Simulation summary

HSE06 predicts that Al-site Si near the a-Al2O3/a-SiO2 interface (interface 2, depth 0.1 Å into a-Al2O3, 4 oxygen neighbors) (remark: one site in one model; one charge is only metastable; the glass itself may hold the carrier; this method missed its lab check) has a transition level above valence band of amorphous Al2O3 (+1/0) of 5.56 eV, a transition level below conduction band of amorphous Al2O3 (+1/0) of -0.12 eV, a transition level above valence band of amorphous SiO2 (+1/0) of 6.04 eV and a transition level below conduction band of amorphous SiO2 (+1/0) of 1.43 eV. r2SCAN gives indium-site zinc (Zn_In) in cubic indium oxide (In site type: 6 × O at mean 2.19 Å, spin polarization 1 μB at q = 0 and 0 μB at q = -1, metastable minimum used for q = 0) (remark: the same atoms are lower as another defect; such energies were too low in their lab check) a vertical emission energy if radiative (electron capture at charge 0) of 0.64 eV. r2SCAN predicts that titanium diffusing by the vacancy mechanism in osmium (Os) (space group P63/mmc, no. 194) (Os-site substitutional–vacancy pair, vacancy also on the Os site) has a Bader charge of Ti (at the transition state) of 1.51 e, a magnetic moment of Ti (at the transition state) of 0 μB, a relaxation volume (at the transition state) of 0.7 Å³ and a shortest Ti-Os distance (at the transition state) of 2.66 Å. r2SCAN predicts that an O atom (bonded to 2 Ga and 2 Zn at 1.88 to 2.26 Å) in amorphous GaZnO_x (Ga/Zn = 2/1) (defect-free, melt-quenched sample 4) (remark: such values missed their lab check; a learned potential made the glass) has a quadrupole coupling C_Q of ¹⁷O of 1.93 MHz and a field-gradient asymmetry η of 0.16. PBEsol predicts that wurtzite GaN with 4.17% Be and 4.17% Zr on the cation sublattice (zero stress, one Ga44Be2Zr2N48 special quasirandom structure (SQS)) (remark: not checked against measurements) has a lattice constant a of 3.186 Å and a lattice constant c of 5.174 Å. RPBE molecular dynamics gives one impact of a neutral 15 eV Ar atom on chlorinated m-HfO2(-111) with 2.3 terminal Cl and 6.9 bridging Cl per nm² (incident along the normal, aimed at a point 0.1 Å from the highest Hf atom, on a line that passes 0.10 Å from Hf at the top and 1.27 Å from O 1.5 Å below the top, slab at 0 K) (remark: not checked against measurements; one trajectory, not a mean) a number of the slab's bonds left broken (between the atoms that remain, after relaxing) of 1 and a number of new bonds in the slab (between the atoms that remain, after relaxing) of 0.00. DD-PBE0 on HSE06 geometries predicts that F on O's site next to Zr on La's site in hexagonal La2O3 (space group P-3m1) (charge -1, spin 1/2, on the O site with 6 La at a mean 2.73 Å, about C1 symmetry, nucleus: Zr with 5 O at 2.05 to 2.20 Å, part of the defect, 4.22 Å from the atom with the most spin) (remark: the cell is far too small for this state; the isotropic part is numerically unsure by about 3 MHz; the isotropic part lacks core polarization) has an isotropic ⁹¹Zr hyperfine coupling a of 1.51 MHz. harmonic transition-state theory on rev-vdW-DF2 predicts that the reaction Rh(hfac)(CO)2* → Rh(hfac)(CO)* + CO* on Rh(111) precovered with 5.7 NH per nm² (1.57 nm² cell, hfac: hexafluoroacetylacetonate) (remark: this method missed its lab check on clean surfaces' barriers; may be too fast, as any rise to the separated fragments isn't counted) has a log10 of the forward rate constant in s⁻¹ (200 °C) of 9.8, a log10 of the forward rate constant in s⁻¹ (300 °C) of 10.4, a log10 of the forward rate constant in s⁻¹ (400 °C) of 10.8 and a log10 of the reaction probability per collision from the gas (300 °C, if the layer doesn't block it) of 0.0.